wurtzite Al<sub>0.67</sub>Sc<sub>0.33</sub>N with 12.5% Zn on the cation sublattice compensated by V_N on 4.17% of N sites, zero external stress, random alloy modelled by one Al<sub>26</sub>Sc<sub>16</sub>Zn<sub>6</sub>N<sub>46</sub> SQS, no domain walls by LDA (remark: the same calculation in r2SCAN+rVV10 missed its lab check) => piezoelectric coefficient d<sub>33</sub> 34.2 pm/V, piezoelectric coefficient d<sub>31</sub> -12.0 pm/V, piezoelectric coefficient d<sub>15</sub> -2.8 pm/V, film piezoelectric modulus d33,f under substrate clamping, along c 16.40 pm/V